Simulation summary

| crystal | symmetry | case | theory | surface energy [J/m2] |
|---|---|---|---|---|
| (001)-oriented Hf2ZnSb3 surface | P-4m2, #115 | - | r2SCAN meta-GGA | 0.72 |
| MgNi3Rh3P4 | P-6m2 | (11-22) surface, no spin | r2SCAN meta-GGA | 1.32 |
| Nb4GaC2 | P63/mmc | (0001) surface | r2SCAN meta-GGA | 2.49 |
| (013)-oriented ScNiCu surface | Imma, #74 | non-spin-polarized | r2SCAN meta-GGA | 1.78 |
| (001)-oriented Lu6Al2C surface | P4/mmm, #123 | - | r2SCAN+rVV10 | 1.33 |
| (010)-oriented C49 hafnium disilicide surface | Cmcm, #63 | - | r2SCAN meta-GGA | 1.83 |
| (10-11)-oriented Hf3GeC2 surface | P63/mmc, #194 | - | r2SCAN meta-GGA | 2.25 |
| ScMg2Ag | Fm-3m | (110) surface | r2SCAN meta-GGA | 1.03 |